DFT results

AgMgAsS₄ (I4̄) was studied in r²SCAN, where its formation enthalpy equals -0.54 eV per atom.